| compound | space group | functional | result |
|---|---|---|---|
| Fe2Pd9Ag | P4/mmm | DFT (r2SCAN) | product of resistivity and electron mean free path along the least favourable axis 15.6 ×10⁻¹⁶ Ω m²; spin polarization of the current 43 % |
| Sc5ZnZr4 | P4/mmm, No. 123 | DFT (r2SCAN) | product of resistivity and electron mean free path along the least favourable axis 57.6 ×10⁻¹⁶ Ω m²; spin polarization of the current 4 % |
| Mg4Pt | Pbam, No. 55 | DFT (r2SCAN) | product of resistivity and electron mean free path along the least favourable axis 14.1 ×10⁻¹⁶ Ω m² |
| Y6Rh5Au | Cmmm | DFT (r2SCAN) | product of resistivity and electron mean free path along the least favourable axis 15.4 ×10⁻¹⁶ Ω m² |
| Cu4Ga2Sr3 | C2/m, No. 12 | DFT (r2SCAN) | product of resistivity and electron mean free path along the least favourable axis 57.1 ×10⁻¹⁶ Ω m² |
| Ca4Cu3Ga | Pmm2, No. 25 | DFT (r2SCAN) | product of resistivity and electron mean free path along the least favourable axis 28.0 ×10⁻¹⁶ Ω m² |
| Y2SeS | R3m | DFT (r2SCAN) | product of resistivity and electron mean free path along the least favourable axis 176 ×10⁻¹⁶ Ω m² |
| AgLaPt | Pmma, No. 51 | DFT (r2SCAN) | product of resistivity and electron mean free path along the least favourable axis 26.9 ×10⁻¹⁶ Ω m² |
| PtTi | P21/m, No. 11 | DFT (r2SCAN) | product of resistivity and electron mean free path along the least favourable axis 18.6 ×10⁻¹⁶ Ω m² |
| SrCu2Ag3 | P6/mmm | DFT (r2SCAN) | product of resistivity and electron mean free path along the least favourable axis 15.2 ×10⁻¹⁶ Ω m² |
| Ba3AuSn3 | C2/m | DFT (r2SCAN) | product of resistivity and electron mean free path along the least favourable axis 225 ×10⁻¹⁶ Ω m² |
| Ga3MnSc2 | Fmmm, No. 69 | DFT (r2SCAN) | product of resistivity and electron mean free path along the least favourable axis 44.5 ×10⁻¹⁶ Ω m² |
| Al5Ba6N | R-3c, No. 167 | DFT (r2SCAN) | product of resistivity and electron mean free path along the least favourable axis 133 ×10⁻¹⁶ Ω m² |
| NiCu | P4/nmm | DFT (r2SCAN) | product of resistivity and electron mean free path along the least favourable axis 9.13 ×10⁻¹⁶ Ω m²; spin polarization of the current 54 % |
| AsLa2S | R-3m, No. 166 | r²SCAN+rVV10 | product of resistivity and electron mean free path along the least favourable axis 22.8 ×10⁻¹⁶ Ω m² |
| Ir4Ti11Zn9 | Cmmm, No. 65 | DFT (r2SCAN) | product of resistivity and electron mean free path along the least favourable axis 63.7 ×10⁻¹⁶ Ω m²; spin polarization of the current -2 % |